1. InGaZnO4 quenched into the amorphous state at 3 K ps⁻¹, O atom (of a hydroxyl; neighbours Zn at 2.00 Å (which has 5 O), Zn at 2.05 Å (4 O), In at 2.21 Å (5 O); H at 1.001 Å; 1.0 Å from the defect) at interstitial H (charge +1; as a hydroxyl; nearest metals Zn at 2.4 Å, Zn at 2.4 Å, In at 2.5 Å, Ga at 2.6 Å and Ga at 2.9 Å): LAK on r2SCAN geometries (remark: such values missed their lab check; a learned potential made the glass; includes a lasting rearrangement of the glass) quadrupole coupling C_Q of ¹⁷O -4.19 MHz, field-gradient asymmetry η 0.30
2. amorphous In-Ga-Zn oxide (In:Ga:Zn = 2:1:1), O atom (bonded to 3 In and 1 Zn at 2.10 to 2.27 Å), defect-free, quenched sample 2: HSE06 on r2SCAN geometries (remark: such values missed their lab check; a learned potential made the glass) quadrupole coupling C_Q of ¹⁷O -1.87 MHz